When InAlS3 (Cm) ([010] axis strained by -3%, remaining dimensions unchanged) is calculated with TASK, the mean electron effective mass is 0.40 m_e.
We ran Stillinger-Weber (force field) on CdHgZn2Se4 (P3m1) (+1% isotropic strain within the (0001) plane) and found that its volume is 25.5 Å³/atom.